DFT results

Q: What does DFT-r2SCAN give for HgZn4TeS4 (P1, #1)?
A: The calculated band-gap energy is 1.63 eV.

Task: estimate the DFT-PBEsol result for LiAuPbTe2 (lithium gold lead telluride) (P2/c, #13) (remark: doubtful).
Answer: mean clamped-ion dielectric constant 13.95 and polarization-averaged long-wavelength refractive index 3.735